First-principles data

crystal  symmetry  case  functional  remark  result  lab value
La3Mg3Ni2Al(0001) slab  P-62m  non-spin-polarized  DFT (r2SCAN)  -  surface energy 0.94 J/m^2  -
BaRh2  P4332  -  DFT-PBEsol  -  calculated band gap 0.00 eV  BaRh2 (C15, Fd-3m): band gap = 0 eV (a metal, no gap)
NC–Si–O–Si–H dimers  -  -  VASP (PBE, half hole)  -  Si 2p XPS shift of the right-hand atom 0.89 eV  -
Rb2O2  Immm  -  DFT (r2SCAN)  -  volume per atom 22.1 Å³ per atom  -
Ni3GeSi5  Imm2  -  DFT (r2SCAN)  -  net spin moment 0.00 Bohr magnetons per atom  -
K4ZnO3  Cc  -  DFT (r2SCAN)  -  density 2.88 g cm⁻³; E_compound − E_competing phases 40 meV atom⁻¹; E_coh 3.02 eV/atom  -
Ag2MoO4  Fd-3m  -  DFT (r2SCAN)  -  formation energy -1.31 eV/atom  formation enthalpy = -206.6 kcal/mol (298 K)
Ba2Ru3ZnP4  P4/nmm  -  r2SCAN+rVV10  -  density 6.37 g cm⁻³; E_compound − E_competing phases 7 meV atom⁻¹; E_coh 5.05 eV/atom; density of states at the Fermi energy 0.26 per eV per atom  -
TiPS  Immm  -  DFT-PBE  -  formation energy -1.08 eV/atom  -
LiAuO2  C2/m  -  DFT (r2SCAN)  -  formation energy -0.94 eV/atom  -
La3GdO6  P3m1  -  DFT (r2SCAN)  -  calculated smallest valence-to-conduction band separation at the same k-point 4.30 eV  -
InTiSBr5  P-1  -  hybrid DFT (HSE06)  -  calculated smallest valence-to-conduction band separation at the same k-point 2.68 eV  -
HfO2: polar orthorhombic HfO2 with 1 N added and 3 O removed, in charge state −1, structure 545805  -  -  DFT (r2SCAN)  -  energy relative to the starting structure -0.79 eV  -
CuScTe2  I-42d  -  r2SCAN+D4  -  formation energy -0.73 eV/atom  -
Cs2Nb2B2O9  Cm  -  DFT (r2SCAN)  -  volume per atom 16.1 Å³ per atom  -
TiNI  R-3m  -  r2SCAN+D4  -  density 5.61 g cm⁻³; E_compound − E_competing phases 121 meV atom⁻¹; density of states at the Fermi energy 0.18 per eV per atom  -
LiCu(210) slab  Pm-3m  -  r2SCAN+rVV10  -  surface energy 1.03 J/m^2  -
CuScO2, doped with 10^20.2 cm⁻³ Mg, grown at 1100 °C with anion share 0.53 and copper share 1 and 10^−2 bar of hydrogen, annealed at 775 °C  -  -  HSE06 defect energies in mass-action equilibrium  hydrogen from H2 or its compound with the anion, whichever gives it the lower chemical potential  log10 of the free hole concentration p in cm⁻³ 19.31; decimal logarithm of the compensation charge density in cm⁻³ 17.48; dopant supersaturation 0.0310 eV  -
negatively charged NV center in cubic SiC with one side Ge atom and strain components of +0.8%, +0.8% and 0%  -  -  VASP (PBE)  -  zero-field splitting D 1649 MHz; ¹³C isotropic hyperfine constant a at the C1 site 50.6 MHz; b(¹³C) at C1 22.1 MHz  -
Hf2SnN MAX phase  P63/mmc  (20-23) surface  DFT (r2SCAN)  -  surface energy 1.38 J/m^2  -
Sc2GeBr2  R-3m  -  r2SCAN+rVV10  -  exfoliation energy per unit area 14.1 meV/Å²  -
Li2ThTe3  R-3  hydrogen at an interstitial site  the study of a defect in HSE06 (on r2SCAN+rVV10's structures)  -  depth of the defect donor level from the conduction band edge (HSE06 hybrid functional) 1.13 eV; defect acceptor charge transition level (CTL) relative to E_V from the HSE06 hybrid functional 0.83 eV; deepest defect level from the nearest band edge (HSE06) 0.83 eV  -
MgPd2Ga2Sn  R3m  -  DFT (LDA)  -  formation energy -0.51 eV/atom  -
MgAlH5  C2221  -  DFT (r2SCAN)  -  volume per atom 8.9 Å³ per atom  -